Task: estimate the r2SCAN meta-GGA result for SrCu4Sb2 (space group P42/mnm).
Answer: width of the hyperbolic region 0.00 eV and avg. Im ε_inter for λ from 800 to 2500 nm 23